Within r²SCAN+U, V₄MgO₅ (space group C2/m) is found to have a formation energy per atom of -2.30 eV/atom.

Within r²SCAN+DMFT at 600 K, MgAl₄V₃O₁₆B₄ (space group Pm) is found to have a magnetic-ion contribution to the states at the poorer edge of the DMFT gap (0 if there is no gap or a wide band sets it) of 16 %.

W₂V (space group P3̄m1) was studied in r2SCAN, where its formation energy per atom equals -0.10 eV/atom.

Within r2SCAN, Ir₅CoMg₂B₂ (space group P4/mbm) is found to have a formation energy per atom of -0.44 eV/atom.